DFT results

With DFT-PBEsol, we obtain for cubic NbN a density of states within about 0.2 eV of the Fermi energy of 0.479 states/eV per atom. With DFT (LDA), we obtain for Ta₂WCN₂ (space group Pm) a density of states within about 0.2 eV of the Fermi energy of 0.146 states/eV per atom. Calculations on a sheet of ReSSe (on the lattice of WSSe) with DFT (LDA) yield a density of states within about 0.2 eV of the Fermi energy of 0.366 states/eV per atom. Calculations on AgAl (space group Cmmm) with DFT-PBEsol yield a density of states within about 0.2 eV of the Fermi energy of 0.271 states/eV per atom and a Fermi-surface average of vF of 10.55 10⁵ m/s. Calculations on RuSi2 (space group Fm-3m) with r2SCAN+rVV10 yield a density of states within about 0.2 eV of the Fermi energy of 0.683 states/eV per atom and a Fermi-surface average of vF of 6.165 10⁵ m/s. Calculations on T-La2CuO4 (space group I4/mmm) with DFT (r2SCAN) yield a density of states within about 0.2 eV of the Fermi energy of 0.155 states/eV per atom. Calculations on Pt3PdGe2Si2 (space group Pm) (+0.8% uniaxial strain along [100]) with r2SCAN+rVV10 yield a density of states within about 0.2 eV of the Fermi energy of 0.237 states/eV per atom. Calculations on a nanosheet of Hf₂TaS₂Se₄ (+1.5% biaxial strain in its plane) with DFT (r2SCAN) yield a density of states within about 0.2 eV of the Fermi energy of 0.325 states/eV per atom. With DFT (LDA), we obtain for MoVS₂Se₂ (space group P6̄m2) (+2.4% biaxial strain in the (0001) plane) a density of states within about 0.2 eV of the Fermi energy of 0.557 states/eV per atom, a maximum spin magnetic moment on a single atom of 0.007 μ_B and a near-EF spin polarization of -16.34 %. Calculations on Tl (space group P6₃/mmc) (at 4.5 GPa) with PBE+D3(BJ) yield a density of states within about 0.2 eV of the Fermi energy of 0.399 states/eV per atom, a Fermi-surface average of vF of 12.04 10⁵ m/s, a polarization-averaged intraband plasma energy of 8.465 eV, a free-carrier plasma energy in the ab plane of 7.955 eV, a c-axis Drude plasma frequency of 9.403 eV and a directionally averaged resistivity–mean free path product of 9.673 10⁻¹⁶ Ω m². With DFT (LDA), we obtain for TaWN₂ (space group Pmm2) (+3% biaxial strain in the (010) plane) a density of states within about 0.2 eV of the Fermi energy of 0.441 states/eV per atom and a Fermi-surface average of vF of 4.769 10⁵ m/s. Calculations on HfZr₂N₃ (space group Immm) (-1% biaxial strain in the (100) plane) with DFT (r2SCAN) yield a density of states within about 0.2 eV of the Fermi energy of 0.310 states/eV per atom, an elastic strain energy of 4.106 meV per atom and a ⟨σ∥⟩ (tension positive) of -5.618 GPa. Calculations on Mn2Co3Ni3 (space group P-4m2) with DFT (r2SCAN) yield a density of states within about 0.2 eV of the Fermi energy of 0.752 states/eV per atom, a near-EF spin polarization of -42.66 % and a maximum spin magnetic moment on a single atom of 3.468 μ_B. With rev-vdW-DF2, we obtain for Ta2MoCN2 (space group Amm2) a density of states within about 0.2 eV of the Fermi energy of 0.179 states/eV per atom. With DFT (LDA), we obtain for Ta₂WS₆ (space group Cm) (-2% biaxial strain in the (001) plane) a density of states within about 0.2 eV of the Fermi energy of 0.549 states/eV per atom. With DFT-PBEsol, we obtain for NiZn₄ (space group I4/mmm) a density of states within about 0.2 eV of the Fermi energy of 0.406 states/eV per atom. With DFT (LDA), we obtain for ordered Ge₀.₅SiSn₀.₅C (space group P3m1) a density of states within about 0.2 eV of the Fermi energy of 0.132 states/eV per atom. Calculations on MnP-type NiSi (space group Pnma) (+2.4% biaxial strain in the (001) plane, other dimensions held) with DFT-PBE yield a density of states within about 0.2 eV of the Fermi energy of 0.258 states/eV per atom. With rSCAN, we obtain for Ga-I (+3.6% biaxial strain in the (100) plane, other dimensions held) a density of states within about 0.2 eV of the Fermi energy of 0.214 states/eV per atom. Calculations on Ag with DFT-PBE yield a density of states within about 0.2 eV of the Fermi energy of 0.275 states/eV per atom and a Fermi-surface average of vF of 13.92 10⁵ m/s. Calculations on SnMoO₅ (space group Amm2) (at 10 GPa) with r2SCAN+D3(BJ) (remark: doubtful) yield a density of states within about 0.2 eV of the Fermi energy of 0.118 states/eV per atom. With rev-vdW-DF2, we obtain for Ti₄WN₅ (space group Immm) a density of states within about 0.2 eV of the Fermi energy of 0.441 states/eV per atom. Calculations on Co₂NiSi₆ (space group I4/mmm) with DFT (LDA) yield a density of states within about 0.2 eV of the Fermi energy of 0.258 states/eV per atom. With DFT (LDA), we obtain for TiMoN₂ (space group P4/mmm) a density of states within about 0.2 eV of the Fermi energy of 0.595 states/eV per atom and a Fermi-surface average of vF of 5.308 10⁵ m/s. With DFT-PBE, we obtain for Cr₂AlNbSe₆ (space group R3) (-0.75% biaxial strain in the (0001) plane) a density of states within about 0.2 eV of the Fermi energy of 0.323 states/eV per atom, a near-EF spin polarization of -53.29 % and a maximum spin magnetic moment on a single atom of 3.068 μ_B. With DFT (LDA), we obtain for body-centered cubic Au (remark: doubtful) a density of states within about 0.2 eV of the Fermi energy of 0.279 states/eV per atom. With DFT-PBE, we obtain for SnPbGe₂ (space group P3m1) a density of states within about 0.2 eV of the Fermi energy of 0.119 states/eV per atom. Calculations on Se (space group Pm-3m) (+1.2% biaxial strain in the (001) plane) with r2SCAN+D3(BJ) yield a density of states within about 0.2 eV of the Fermi energy of 0.468 states/eV per atom, a Fermi-surface average of vF of 16.29 10⁵ m/s and a ⟨σ∥⟩ (tension positive) of 2.116 GPa. Calculations on PtPdGe (space group I4̄m2) (on the lattice of PtNiGe) with r2SCAN+rVV10 yield a density of states within about 0.2 eV of the Fermi energy of 0.225 states/eV per atom and a Fermi-surface average of vF of 11.81 10⁵ m/s. Calculations on TiMo (space group Pm-3m) with DFT (LDA) yield a density of states within about 0.2 eV of the Fermi energy of 1.592 states/eV per atom, a Fermi-surface average of vF of 4.526 10⁵ m/s and a relative energy vs. the Cmme polymorph of -39.54 meV per atom. Calculations on MgNiZn (space group Imma) (at 6 GPa) with DFT (r2SCAN) yield a density of states within about 0.2 eV of the Fermi energy of 0.400 states/eV per atom. With r2SCAN+rVV10, we obtain for VTa₂NbN₄ (space group P3m1) (at 3 GPa) a density of states within about 0.2 eV of the Fermi energy of 0.303 states/eV per atom.